formula, case, method, remark, result
SiO2(101) surface in the α-cristobalite phase with a silanol number of 4.9 OH/nm² (single silanols), "etch step (*CH2)(*O)2SiF + H2O(g) → (*CH2)(*O)SiF(OH) + *OH (H2O breaking the Si-O back bond; CH2 in place of one of the site's O neighbours), lateral cell size: 1.63 nm²", rev-vdW-DF2//r2SCAN+rVV10, not checked against measurements, ΔE_ads prior to reaction (< 0 when bound) -0.61 eV; E_rxn (product minus isolated reactants) -0.03 eV; E(product) − E(separated reactants) at the best site found -0.11 eV
silicon (100) surface in the 2×1 reconstruction with one hydrogen atom at each end of every dimer, "etch step (*Si)2(*SiH)SiCl + HF(g) → (*Si)2SiClF + *SiH2 (HF breaking the Si-Si dimer bond), lateral cell size: 1.18 nm²", HSE06-D3(BJ)//r2SCAN+rVV10 with a ωB97M-V cluster correction, not checked against measurements, ΔE_ads prior to reaction (< 0 when bound) -0.29 eV; E_rxn (product minus isolated reactants) -1.37 eV